Relaxed structures from a DFT study of Ga at the Σ5 (001) twist grain boundary in fcc Cu

They can include metastable forms and reference structures, such as a clean host or a free molecule. Learned potentials proposed many of the starting structures, and made any amorphous part.

A periodic cell (Cu149Ga), relaxed in r2SCAN with the first 20 atoms held:
150
Lattice="5.6536 5.6536 0 -5.6536 5.6536 0 -2.8221 -0.5261 27.4167" pbc="T T T"
Cu 0.778 2.521 0.184
Cu -0.217 4.824 0.183
Cu -3.695 6.005 0.18
Cu 1.959 6.004 0.18
Cu -1.391 6.999 0.187
Cu 4.263 6.999 0.187
Cu 0.778 8.175 0.184
Cu -0.217 10.479 0.183
Cu -1.39 2.632 25.441
Cu -3.695 3.625 25.447
Cu -5.87 4.803 25.442
Cu -0.216 4.804 25.442
Cu -4.876 7.107 25.445
Cu 0.778 7.106 25.445
Cu -1.39 8.286 25.441
Cu -3.695 9.279 25.447
Cu -2.543 0.307 25.665
Cu -2.543 5.96 25.665
Cu -5.37 3.142 27.379
Cu 0.284 3.142 27.379
Cu -0.875 3.118 1.92
Cu -4.217 4.23 1.917
Cu 1.437 4.229 1.917
Cu -1.99 5.346 1.919
Cu 3.664 5.346 1.919
Cu -3.102 7.656 1.92
Cu 2.552 7.656 1.92
Cu -0.875 8.772 1.92
Cu 0.283 0.847 1.982
Cu 0.283 6.501 1.982
Cu -1.422 1.414 3.721
Cu 0.846 2.553 3.721
Cu -2.546 3.675 3.731
Cu 3.107 3.675 3.731
Cu -0.285 4.798 3.719
Cu -3.669 5.936 3.722
Cu 1.985 5.935 3.721
Cu -1.422 7.067 3.721
Cu 0.846 8.206 3.721
Cu -0.285 10.451 3.72
Cu 0.279 0.848 5.502
Cu -0.849 3.111 5.513
Cu -4.244 4.244 5.512
Cu 1.409 4.244 5.513
Cu -1.979 5.37 5.513
Cu 3.675 5.37 5.513
Cu 0.278 6.501 5.503
Cu -3.113 7.634 5.511
Cu 2.54 7.634 5.512
Cu -0.85 8.764 5.512
Cu -1.416 1.412 7.296
Cu 0.844 2.547 7.296
Cu -2.546 3.677 7.298
Cu -0.285 4.809 7.31
Cu -3.681 5.939 7.295
Cu 1.973 5.94 7.296
Cu -1.416 7.066 7.296
Cu 0.843 8.2 7.296
Cu -2.546 9.331 7.298
Cu -0.285 10.462 7.306
Cu -0.853 3.102 9.088
Cu -4.239 4.241 9.088
Cu 1.419 4.243 9.088
Cu -1.993 5.376 9.088
Cu 3.664 5.377 9.087
Cu -5.372 6.511 9.089
Cu 0.28 6.514 9.089
Cu -3.114 7.635 9.077
Cu 2.54 7.635 9.078
Cu -0.854 8.759 9.088
Cu -5.942 4.81 10.829
Cu -0.289 4.81 10.821
Cu -1.44 1.426 10.892
Cu 0.87 2.536 10.887
Cu -2.561 3.653 10.887
Cu -3.672 5.963 10.892
Cu 1.987 5.966 10.889
Cu -1.444 7.083 10.89
Cu 0.866 8.193 10.891
Cu -2.557 9.31 10.89
Cu -0.79 3.13 12.621
Cu -4.271 4.311 12.63
Cu 1.393 4.306 12.619
Cu -1.972 5.312 12.624
Cu 3.691 5.306 12.635
Cu -5.444 6.485 12.634
Cu 0.216 6.492 12.623
Cu -0.785 8.791 12.633
Cu -3.113 1.987 12.851
Cu -3.114 7.642 12.852
Cu -5.938 4.822 14.578
Ga -0.285 4.823 14.586
Cu -1.448 2.477 14.796
Cu -3.611 3.682 14.798
Cu 2.064 3.661 14.793
Cu -2.626 5.992 14.797
Cu 3.048 5.972 14.8
Cu -4.791 7.147 14.796
Cu 0.88 7.175 14.792
Cu -1.43 8.157 14.802
Cu -0.842 0.839 16.542
Cu 0.273 3.14 16.548
Cu -1.967 4.27 16.55
Cu -4.268 5.386 16.541
Cu 1.401 5.381 16.548
Cu 0.278 8.812 16.541
Cu -1.952 9.919 16.543
Cu -3.111 1.999 16.604
Cu -0.837 6.511 16.55
Cu -3.111 7.652 16.605
Cu -1.407 2.566 18.343
Cu -3.678 3.704 18.344
Cu 1.977 3.699 18.344
Cu 3.112 5.946 18.343
Cu -2.544 5.951 18.342
Cu -4.817 7.085 18.344
Cu 0.842 7.088 18.344
Cu -1.403 8.222 18.344
Cu -5.935 4.825 18.355
Cu -0.282 4.825 18.357
Cu -0.851 0.869 20.131
Cu -3.111 1.999 20.119
Cu -5.369 3.13 20.141
Cu 0.284 3.128 20.14
Cu -1.978 4.26 20.13
Cu -4.24 5.392 20.131
Cu 1.415 5.39 20.13
Cu -0.849 6.524 20.13
Cu -3.111 7.652 20.12
Cu -1.977 9.911 20.131
Cu -2.546 0.303 21.906
Cu -1.422 2.563 21.916
Cu -3.665 3.694 21.916
Cu -5.937 4.833 21.917
Cu -0.282 4.833 21.916
Cu -2.545 5.957 21.906
Cu -4.804 7.081 21.916
Cu 0.85 7.08 21.915
Cu -1.422 8.216 21.916
Cu -3.666 9.347 21.916
Cu -5.37 3.129 23.65
Cu 0.284 3.13 23.65
Cu -3.1 1.974 23.713
Cu -1.989 4.285 23.712
Cu -4.215 5.4 23.713
Cu 1.439 5.4 23.714
Cu -6.526 6.512 23.711
Cu -0.872 6.512 23.711
Cu -3.1 7.627 23.713
Cu -1.989 9.938 23.712

A periodic cell (Cu149Ga), relaxed in r2SCAN with the first 20 atoms held:
150
Lattice="5.6536 5.6536 0 -5.6536 5.6536 0 -2.8221 -0.5261 27.4167" pbc="T T T"
Cu 0.778 2.521 0.184
Cu -0.217 4.824 0.183
Cu -3.695 6.005 0.18
Cu 1.959 6.004 0.18
Cu -1.391 6.999 0.187
Cu 4.263 6.999 0.187
Cu 0.778 8.175 0.184
Cu -0.217 10.479 0.183
Cu -1.39 2.632 25.441
Cu -3.695 3.625 25.447
Cu -5.87 4.803 25.442
Cu -0.216 4.804 25.442
Cu -4.876 7.107 25.445
Cu 0.778 7.106 25.445
Cu -1.39 8.286 25.441
Cu -3.695 9.279 25.447
Cu -2.543 0.307 25.665
Cu -2.543 5.96 25.665
Cu -5.37 3.142 27.379
Cu 0.284 3.142 27.379
Cu -0.875 3.118 1.92
Cu -4.216 4.229 1.918
Cu 1.437 4.229 1.918
Cu -1.99 5.346 1.919
Cu 3.664 5.345 1.919
Cu -3.101 7.655 1.92
Cu 2.552 7.655 1.92
Cu -0.875 8.772 1.92
Cu 0.283 0.847 1.982
Cu 0.283 6.5 1.982
Cu -1.422 1.413 3.722
Cu 0.847 2.552 3.722
Cu -2.546 3.675 3.732
Cu 3.107 3.674 3.732
Cu -0.285 4.797 3.72
Cu -3.668 5.935 3.723
Cu 1.985 5.935 3.722
Cu -1.422 7.067 3.722
Cu 0.847 8.206 3.722
Cu -0.285 10.451 3.721
Cu 0.279 0.847 5.504
Cu -0.849 3.109 5.514
Cu -4.243 4.244 5.514
Cu 1.409 4.243 5.514
Cu -1.978 5.37 5.515
Cu 3.675 5.369 5.514
Cu 0.279 6.501 5.503
Cu -3.113 7.633 5.514
Cu 2.541 7.633 5.513
Cu -0.849 8.764 5.515
Cu -1.416 1.41 7.297
Cu 0.842 2.545 7.298
Cu -2.544 3.675 7.299
Cu -0.284 4.807 7.309
Cu -3.679 5.938 7.297
Cu 1.972 5.939 7.297
Cu -1.414 7.067 7.298
Cu 0.844 8.201 7.297
Cu -2.547 9.331 7.3
Cu -0.285 10.461 7.309
Cu -0.854 3.1 9.09
Cu -4.233 4.24 9.089
Cu 1.413 4.241 9.09
Cu -1.987 5.375 9.089
Cu 3.66 5.375 9.09
Cu -5.375 6.508 9.091
Cu 0.282 6.514 9.091
Cu -3.113 7.634 9.077
Cu 2.541 7.634 9.078
Cu -0.852 8.76 9.091
Cu -5.942 4.808 10.832
Cu -0.288 4.809 10.832
Cu -1.448 1.422 10.896
Cu 0.855 2.537 10.888
Cu -2.554 3.651 10.894
Cu -3.669 5.952 10.888
Cu 1.98 5.966 10.895
Cu -1.429 7.08 10.889
Cu 0.874 8.195 10.894
Cu -2.558 9.319 10.889
Cu -0.79 3.129 12.639
Cu -4.261 4.308 12.637
Cu 1.372 4.328 12.642
Cu -1.95 5.288 12.647
Cu 3.683 5.31 12.643
Cu -5.463 6.472 12.645
Cu 0.218 6.49 12.64
Cu -0.762 8.799 12.645
Cu -3.113 1.987 12.864
Ga -3.113 7.64 12.858
Cu -5.939 4.822 14.588
Cu -0.285 4.822 14.588
Cu -1.439 2.499 14.808
Cu -3.61 3.672 14.805
Cu 2.04 3.683 14.816
Cu -2.607 5.971 14.817
Cu 3.044 5.981 14.806
Cu -4.795 7.15 14.813
Cu 0.867 7.153 14.802
Cu -1.432 8.157 14.82
Cu -0.84 0.847 16.544
Cu 0.27 3.155 16.547
Cu -1.958 4.268 16.545
Cu -4.268 5.379 16.546
Cu 1.389 5.383 16.543
Cu -0.838 6.496 16.547
Cu 0.273 8.805 16.544
Cu -1.955 9.927 16.549
Cu -3.112 1.999 16.605
Cu -3.113 7.653 16.614
Cu -1.407 2.567 18.343
Cu -3.679 3.7 18.343
Cu 1.976 3.704 18.344
Cu -2.545 5.947 18.342
Cu 3.11 5.95 18.342
Cu -4.817 7.087 18.344
Cu 0.839 7.085 18.343
Cu -1.404 8.22 18.343
Cu -5.936 4.826 18.353
Cu -0.283 4.825 18.353
Cu -0.85 0.87 20.13
Cu -3.112 1.998 20.12
Cu -5.371 3.129 20.139
Cu 0.283 3.13 20.14
Cu -1.978 4.259 20.129
Cu -4.241 5.391 20.129
Cu 1.413 5.391 20.129
Cu -0.85 6.523 20.13
Cu -3.112 7.652 20.117
Cu -1.978 9.913 20.129
Cu -2.546 0.303 21.905
Cu -1.423 2.563 21.915
Cu -3.666 3.694 21.915
Cu -5.937 4.833 21.916
Cu -0.283 4.833 21.916
Cu -2.546 5.957 21.905
Cu -4.804 7.08 21.914
Cu 0.849 7.08 21.915
Cu -1.423 8.216 21.915
Cu -3.666 9.348 21.915
Cu -5.37 3.129 23.649
Cu 0.284 3.129 23.65
Cu -3.101 1.974 23.713
Cu -1.989 4.285 23.711
Cu -4.215 5.4 23.713
Cu 1.439 5.4 23.713
Cu -6.526 6.512 23.71
Cu -0.873 6.512 23.711
Cu -3.101 7.627 23.713
Cu -1.989 9.939 23.712

A periodic cell (Cu149Ga), relaxed in r2SCAN with the first 20 atoms held:
150
Lattice="5.6536 5.6536 0 -5.6536 5.6536 0 -2.8221 -0.5261 27.4167" pbc="T T T"
Cu 0.778 2.521 0.184
Cu -0.217 4.824 0.183
Cu -3.695 6.005 0.18
Cu 1.959 6.004 0.18
Cu -1.391 6.999 0.187
Cu 4.263 6.999 0.187
Cu 0.778 8.175 0.184
Cu -0.217 10.479 0.183
Cu -1.39 2.632 25.441
Cu -3.695 3.625 25.447
Cu -5.87 4.803 25.442
Cu -0.216 4.804 25.442
Cu -4.876 7.107 25.445
Cu 0.778 7.106 25.445
Cu -1.39 8.286 25.441
Cu -3.695 9.279 25.447
Cu -2.543 0.307 25.665
Cu -2.543 5.96 25.665
Cu -5.37 3.142 27.379
Cu 0.284 3.142 27.379
Cu -0.878 3.117 1.92
Cu -4.219 4.227 1.918
Cu 1.435 4.228 1.918
Cu -1.993 5.344 1.918
Cu 3.661 5.344 1.918
Cu -3.104 7.653 1.92
Cu 2.549 7.654 1.92
Cu -0.877 8.77 1.92
Cu 0.281 0.845 1.982
Cu 0.281 6.498 1.982
Cu -1.428 1.41 3.721
Cu 0.841 2.549 3.721
Cu -2.551 3.672 3.731
Cu 3.102 3.671 3.731
Cu -0.29 4.794 3.72
Cu -3.674 5.931 3.722
Cu 1.98 5.931 3.722
Cu -1.427 7.063 3.721
Cu 0.841 8.202 3.721
Cu -0.29 10.447 3.719
Cu 0.271 0.842 5.503
Cu -0.857 3.104 5.514
Cu -4.251 4.239 5.513
Cu 1.402 4.238 5.513
Cu -1.986 5.365 5.514
Cu 3.667 5.364 5.513
Cu 0.272 6.496 5.502
Cu -3.122 7.628 5.512
Cu 2.533 7.628 5.511
Cu -0.857 8.759 5.512
Cu -1.426 1.404 7.297
Cu 0.833 2.538 7.298
Cu -2.556 3.67 7.298
Cu -0.294 4.8 7.307
Cu -3.691 5.932 7.296
Cu 1.963 5.932 7.294
Cu -1.425 7.06 7.295
Cu 0.834 8.193 7.295
Cu -2.556 9.323 7.298
Cu -0.296 10.454 7.308
Cu -0.866 3.093 9.088
Cu -4.249 4.233 9.089
Cu 1.404 4.234 9.087
Cu -2.001 5.368 9.086
Cu 3.648 5.365 9.089
Cu -5.387 6.501 9.091
Cu 0.268 6.505 9.088
Cu -3.125 7.625 9.078
Cu 2.527 7.625 9.076
Cu -0.865 8.749 9.089
Cu -5.96 4.798 10.83
Cu -0.302 4.803 10.825
Cu -1.463 1.411 10.893
Cu 0.852 2.526 10.884
Cu -2.571 3.644 10.884
Cu -3.678 5.95 10.89
Cu 1.966 5.957 10.894
Cu -1.453 7.07 10.894
Cu 0.855 8.18 10.889
Cu -2.575 9.297 10.888
Cu -0.807 3.124 12.617
Cu -4.28 4.289 12.619
Cu 1.359 4.301 12.618
Cu -1.974 5.285 12.635
Cu 3.658 5.283 12.643
Cu -5.462 6.465 12.619
Cu 0.193 6.482 12.642
Cu -0.799 8.784 12.627
Cu -3.106 7.631 12.84
Cu -3.124 1.981 12.854
Cu -5.949 4.799 14.574
Cu -0.273 4.837 14.575
Cu -1.448 2.529 14.805
Cu -3.608 3.68 14.794
Cu 2.097 3.715 14.779
Cu -2.575 5.972 14.808
Cu 3.058 6.004 14.804
Ga -4.783 7.17 14.772
Cu 0.88 7.157 14.795
Cu -1.411 8.146 14.8
Cu 0.285 3.178 16.535
Cu -1.952 4.277 16.548
Cu -4.256 5.376 16.547
Cu 1.408 5.392 16.538
Cu -0.821 6.499 16.546
Cu 0.28 8.807 16.542
Cu -1.939 9.934 16.546
Cu -0.839 0.858 16.553
Cu -3.108 2.011 16.607
Cu -3.09 7.664 16.601
Cu -2.535 0.304 18.345
Cu -1.397 2.578 18.343
Cu -3.673 3.705 18.349
Cu 1.988 3.709 18.341
Cu -2.535 5.954 18.34
Cu -4.805 7.096 18.347
Cu 0.848 7.091 18.346
Cu -1.396 8.224 18.344
Cu -5.928 4.831 18.354
Cu -0.27 4.831 18.354
Cu -0.844 0.876 20.129
Cu -3.104 2.003 20.123
Cu -5.365 3.133 20.142
Cu 0.292 3.136 20.14
Cu -1.971 4.265 20.13
Cu -4.234 5.396 20.13
Cu 1.421 5.396 20.131
Cu -0.843 6.527 20.132
Cu -3.103 7.657 20.119
Cu -1.971 9.918 20.13
Cu -2.541 0.307 21.907
Cu -1.417 2.567 21.916
Cu -3.662 3.698 21.916
Cu -5.932 4.837 21.916
Cu -0.278 4.836 21.917
Cu -2.542 5.96 21.906
Cu -4.799 7.084 21.915
Cu 0.854 7.083 21.916
Cu -1.418 8.219 21.917
Cu -3.661 9.351 21.916
Cu -5.367 3.131 23.65
Cu -3.098 1.976 23.713
Cu 0.286 3.131 23.65
Cu -1.987 4.287 23.712
Cu -4.212 5.402 23.714
Cu 1.441 5.401 23.713
Cu -6.523 6.514 23.71
Cu -0.87 6.513 23.711
Cu -3.099 7.629 23.713
Cu -1.986 9.94 23.713

A periodic cell (Cu149Ga), relaxed in r2SCAN with the first 20 atoms held:
150
Lattice="5.6536 5.6536 0 -5.6536 5.6536 0 -2.8221 -0.5261 27.4167" pbc="T T T"
Cu 0.778 2.521 0.184
Cu -0.217 4.824 0.183
Cu -3.695 6.005 0.18
Cu 1.959 6.004 0.18
Cu -1.391 6.999 0.187
Cu 4.263 6.999 0.187
Cu 0.778 8.175 0.184
Cu -0.217 10.479 0.183
Cu -1.39 2.632 25.441
Cu -3.695 3.625 25.447
Cu -5.87 4.803 25.442
Cu -0.216 4.804 25.442
Cu -4.876 7.107 25.445
Cu 0.778 7.106 25.445
Cu -1.39 8.286 25.441
Cu -3.695 9.279 25.447
Cu -2.543 0.307 25.665
Cu -2.543 5.96 25.665
Cu -5.37 3.142 27.379
Cu 0.284 3.142 27.379
Cu -0.872 3.117 1.921
Cu -4.214 4.228 1.917
Cu 1.44 4.228 1.918
Cu -1.987 5.344 1.919
Cu 3.666 5.344 1.918
Cu -3.099 7.654 1.921
Cu 2.554 7.653 1.92
Cu -0.872 8.77 1.92
Cu 0.285 0.845 1.983
Cu 0.286 6.498 1.982
Cu -1.418 1.41 3.722
Cu 0.851 2.549 3.723
Cu -2.541 3.671 3.732
Cu 3.112 3.672 3.732
Cu -0.28 4.794 3.721
Cu -3.664 5.932 3.723
Cu 1.99 5.931 3.722
Cu -1.417 7.064 3.722
Cu 0.852 8.203 3.721
Cu -0.281 10.447 3.72
Cu 0.285 0.842 5.504
Cu -0.843 3.104 5.515
Cu -4.237 4.239 5.514
Cu 1.418 4.238 5.515
Cu -1.971 5.365 5.514
Cu 3.682 5.365 5.516
Cu 0.287 6.496 5.503
Cu -3.106 7.629 5.513
Cu 2.547 7.628 5.515
Cu -0.842 8.759 5.515
Cu -1.407 1.405 7.298
Cu 0.853 2.539 7.298
Cu -2.539 3.671 7.299
Cu -0.275 4.801 7.307
Cu -3.67 5.934 7.296
Cu 1.982 5.93 7.299
Cu -1.404 7.059 7.297
Cu 0.853 8.193 7.298
Cu -2.535 9.322 7.301
Cu -0.274 10.455 7.31
Cu -0.846 3.097 9.086
Cu -4.224 4.236 9.09
Cu 1.427 4.228 9.091
Cu -1.979 5.37 9.087
Cu 3.676 5.364 9.088
Cu -5.361 6.505 9.093
Cu 0.29 6.501 9.089
Cu -3.097 7.627 9.079
Cu 2.55 7.625 9.08
Cu -0.837 8.749 9.094
Cu -5.917 4.795 10.836
Cu -0.284 4.796 10.829
Cu -1.428 1.429 10.891
Cu 0.876 2.528 10.89
Cu -2.547 3.65 10.894
Cu 1.986 5.95 10.887
Cu -3.647 5.959 10.89
Cu -1.422 7.07 10.899
Cu 0.888 8.179 10.892
Cu -2.543 9.284 10.902
Cu -0.781 3.126 12.644
Cu -4.238 4.313 12.638
Cu 1.375 4.281 12.636
Cu -1.948 5.3 12.644
Cu -5.401 6.488 12.633
Cu 0.225 6.46 12.638
Ga 3.696 5.288 12.668
Cu -0.729 8.751 12.659
Cu -3.122 2.005 12.868
Cu -3.099 7.625 12.867
Cu -5.931 4.828 14.599
Cu -0.291 4.826 14.586
Cu -1.447 2.519 14.819
Cu -3.622 3.676 14.811
Cu 2.027 3.683 14.82
Cu -2.626 5.977 14.799
Cu 3.027 5.996 14.822
Cu -4.794 7.172 14.804
Cu 0.84 7.172 14.796
Cu -1.46 8.156 14.819
Cu -0.845 0.856 16.546
Cu 0.263 3.162 16.549
Cu -1.967 4.279 16.546
Cu -4.275 5.389 16.541
Cu 1.371 5.394 16.544
Cu -0.854 6.502 16.543
Cu 0.258 8.814 16.546
Cu -3.127 2.007 16.606
Cu -3.122 7.656 16.609
Cu -1.968 9.931 16.552
Cu -1.416 2.573 18.342
Cu -3.687 3.708 18.343
Cu 1.966 3.709 18.343
Cu -2.553 5.953 18.343
Cu 3.099 5.957 18.339
Cu -4.823 7.092 18.345
Cu 0.827 7.094 18.343
Cu -1.415 8.225 18.344
Cu -5.944 4.832 18.352
Cu -0.293 4.831 18.355
Cu -0.858 0.874 20.128
Cu -3.119 2.003 20.118
Cu -5.377 3.134 20.139
Cu 0.277 3.134 20.139
Cu -1.985 4.263 20.13
Cu -4.248 5.395 20.13
Cu 1.406 5.396 20.129
Cu -0.858 6.527 20.131
Cu -3.118 7.657 20.119
Cu -1.985 9.918 20.127
Cu -2.55 0.307 21.905
Cu -1.427 2.566 21.915
Cu -3.671 3.697 21.915
Cu -5.942 4.836 21.916
Cu -0.288 4.836 21.916
Cu -2.551 5.96 21.905
Cu -4.809 7.083 21.914
Cu 0.845 7.084 21.914
Cu -1.427 8.22 21.915
Cu -3.67 9.351 21.914
Cu -5.372 3.131 23.65
Cu 0.282 3.131 23.649
Cu -3.103 1.975 23.713
Cu -1.991 4.286 23.712
Cu -4.217 5.402 23.713
Cu 1.436 5.402 23.713
Cu -6.529 6.514 23.711
Cu -0.875 6.514 23.71
Cu -3.103 7.629 23.712
Cu -1.992 9.94 23.712

A periodic cell (Cu149Ga), relaxed in r2SCAN with the first 20 atoms held:
150
Lattice="5.6536 5.6536 0 -5.6536 5.6536 0 -2.8221 -0.5261 27.4167" pbc="T T T"
Cu 0.778 2.521 0.184
Cu -0.217 4.824 0.183
Cu -3.695 6.005 0.18
Cu 1.959 6.004 0.18
Cu -1.391 6.999 0.187
Cu 4.263 6.999 0.187
Cu 0.778 8.175 0.184
Cu -0.217 10.479 0.183
Cu -1.39 2.632 25.441
Cu -3.695 3.625 25.447
Cu -5.87 4.803 25.442
Cu -0.216 4.804 25.442
Cu -4.876 7.107 25.445
Cu 0.778 7.106 25.445
Cu -1.39 8.286 25.441
Cu -3.695 9.279 25.447
Cu -2.543 0.307 25.665
Cu -2.543 5.96 25.665
Cu -5.37 3.142 27.379
Cu 0.284 3.142 27.379
Cu -0.877 3.121 1.919
Cu -4.218 4.232 1.918
Cu 1.435 4.232 1.918
Cu -1.992 5.348 1.919
Cu 3.662 5.348 1.919
Cu -3.103 7.658 1.92
Cu 2.55 7.658 1.919
Cu -0.877 8.774 1.919
Cu 0.281 0.849 1.982
Cu 0.281 6.503 1.982
Cu -1.426 1.419 3.721
Cu 0.842 2.558 3.721
Cu -2.55 3.68 3.731
Cu 3.104 3.68 3.731
Cu -0.289 4.803 3.719
Cu -3.673 5.94 3.721
Cu 1.981 5.941 3.721
Cu -1.426 7.073 3.721
Cu 0.843 8.211 3.721
Cu -0.289 10.456 3.72
Cu 0.273 0.856 5.503
Cu -0.855 3.118 5.513
Cu -4.249 4.252 5.513
Cu 1.404 4.252 5.513
Cu -1.984 5.378 5.512
Cu 3.668 5.378 5.514
Cu 0.273 6.509 5.502
Cu -3.119 7.641 5.511
Cu 2.535 7.641 5.511
Cu -0.856 8.771 5.513
Cu -1.423 1.422 7.296
Cu 0.836 2.557 7.297
Cu -2.553 3.687 7.297
Cu -0.292 4.819 7.307
Cu -3.687 5.949 7.295
Cu 1.965 5.949 7.296
Cu -1.423 7.076 7.296
Cu 0.837 8.21 7.295
Cu -2.554 9.341 7.3
Cu -0.292 10.471 7.307
Cu -0.863 3.116 9.089
Cu -4.244 4.254 9.086
Cu 1.405 4.255 9.09
Cu -1.999 5.388 9.088
Cu 3.653 5.388 9.088
Cu -5.381 6.523 9.087
Cu 0.27 6.527 9.089
Cu -3.123 7.646 9.078
Cu 2.53 7.648 9.076
Cu -0.86 8.77 9.087
Cu -5.948 4.823 10.825
Cu -0.3 4.827 10.829
Cu -1.454 1.44 10.886
Cu 0.854 2.547 10.889
Cu -2.571 3.669 10.889
Cu -3.679 5.976 10.893
Cu 1.967 5.984 10.892
Cu -1.452 7.098 10.89
Cu 0.861 8.209 10.892
Cu -2.569 9.323 10.883
Cu -0.809 3.149 12.621
Cu -4.272 4.33 12.637
Cu 1.365 4.33 12.615
Cu -1.97 5.322 12.63
Cu 3.679 5.328 12.619
Cu -5.464 6.495 12.632
Cu 0.188 6.515 12.642
Cu -0.793 8.815 12.62
Cu -3.122 7.636 12.839
Cu -3.119 1.997 12.854
Cu -5.924 4.809 14.574
Cu -0.304 4.833 14.575
Cu -1.43 2.497 14.797
Cu -3.604 3.661 14.796
Ga 2.063 3.669 14.774
Cu -2.614 5.952 14.799
Cu 3.072 5.99 14.802
Cu -4.792 7.115 14.805
Cu 0.892 7.14 14.801
Cu -1.399 8.099 14.783
Cu -0.831 0.839 16.547
Cu 0.268 3.142 16.547
Cu -1.954 4.262 16.543
Cu -4.263 5.361 16.545
Cu -0.828 6.48 16.546
Cu 0.282 8.787 16.538
Cu -1.932 9.911 16.536
Cu -3.099 1.996 16.607
Cu 1.401 5.381 16.551
Cu -3.1 7.63 16.601
Cu -1.401 2.561 18.349
Cu -3.673 3.692 18.346
Cu 1.985 3.691 18.347
Cu -2.539 5.938 18.343
Cu 3.122 5.939 18.341
Cu -4.809 7.076 18.342
Cu 0.848 7.078 18.346
Cu -1.398 8.208 18.34
Cu -5.93 4.812 18.354
Cu -0.276 4.816 18.354
Cu -0.844 0.863 20.13
Cu -3.106 1.991 20.122
Cu -5.365 3.12 20.141
Cu 0.289 3.122 20.14
Cu -1.974 4.253 20.132
Cu -4.236 5.383 20.132
Cu 1.42 5.384 20.129
Cu -0.845 6.516 20.13
Cu -3.106 7.643 20.119
Cu -1.971 9.904 20.129
Cu -2.542 0.298 21.905
Cu -1.419 2.558 21.916
Cu -3.663 3.688 21.917
Cu -5.933 4.828 21.917
Cu -0.279 4.829 21.916
Cu -2.543 5.952 21.907
Cu -4.801 7.075 21.916
Cu 0.853 7.074 21.917
Cu -1.419 8.21 21.916
Cu -3.662 9.342 21.915
Cu -5.368 3.126 23.65
Cu -3.099 1.971 23.714
Cu 0.286 3.127 23.65
Cu -1.987 4.282 23.712
Cu -4.213 5.397 23.714
Cu 1.441 5.397 23.714
Cu -6.524 6.51 23.711
Cu -0.871 6.509 23.711
Cu -3.099 7.625 23.714
Cu -1.987 9.936 23.712
